Task: estimate the HSE06@PBE result for lanthanum yttrium oxide [C2/m] (-3% (001) biaxial strain).
Answer: calculated band gap 5.72 eV

Q: What does HSE06@PBE give for a two-dimensional crystal of BiLaOS2 (biaxially strained in plane by -1.6%)?
A: The calculated band gap is 1.29 eV.

Task: estimate the WC result for FeAg [R-3m] (+1.6% biaxial strain in the (10-10) plane).
Answer: calculated band gap 0.00 eV

Q: What does PBEsol give for CuNiRu [I4mm] (cell parameters taken from CoNiCu)?
A: The calculated band gap is 0.00 eV.

Task: estimate the HSE03 result for galena (lead sulfide) [Fm-3m].
Answer: calculated band gap 0.80 eV
In experiments on it, the band gap is 0.41 eV (direct).

Q: What does HSE06 give for Li6O4Zn [P42/nmc]?
A: The calculated band gap is 5.30 eV.

Task: estimate the LAK result for Co6MgP4 [P-6m2] (ε_[0001] = +1%, uniaxial).
Answer: calculated band gap 0.00 eV

Q: What does PBE0@PBE give for wurtzite zinc selenide (-1.5% (0001) biaxial strain)?
A: The calculated band gap is 2.96 eV.
Measurements on unstrained ZnSe (wurtzite, P63mc) find a band gap of 2.8 eV (0 K, direct).

Task: estimate the r2SCAN result for CSi3Ti4 [Fmmm].
Answer: calculated band gap 0.00 eV

Q: What does r2SCAN give for InAlN2 [P-6m2]?
A: The calculated band gap is 1.17 eV.
Measurements on Al0.5In0.5N (alloy, wurtzite, P63mc) find an optical gap of 2.56 eV (film, sputtered on sapphire, degenerate n-type 10^20-10^21 cm-3, Burstein-Moss shifted).

Task: estimate the LDA result for Au2In [P63/mmc] (cell parameters taken from Cu2In).
Answer: calculated band gap 0.00 eV

Task: estimate the HSE06@PBE result for arsenic triselenide [C2/m].
Answer: calculated band gap 0.97 eV
Measurements on As2Se3 (amorphous) find an optical gap of 1.76 eV (298 K, Tauc gap).

Q: What does PBE give for CTiVW [R3m]?
A: The calculated band gap is 0.00 eV.

Q: What does PBE0@PBE give for HfO8Si2Sn [I-4m2]?
A: The calculated band gap is 5.52 eV.

Q: What does LDA give for ordered Si0.375Ge0.625 [P-43m]?
A: The calculated band gap is 0.30 eV.

Q: What does HSE06 give for GaGe2SbTe5 [P3m1] (cell parameters taken from ScGe2SbTe5) (remark: doubtful: the step to a band edge, which was taken from another method's bands, may not hold here)?
A: The calculated band gap is 0.00 eV.